Calculated properties

At the LDA level, TiHf2N2 [#10] shows a density of states N(E) averaged over approximately E_F ± 0.4 eV of 0.461 states/eV per atom.
According to TPSS, a RbO(100) slab [#71] (d_slab = 6.2 Å) (remark: doubtful: it includes the strain energy of another functional's geometry) has a γ_surf of 0.39 J m-2.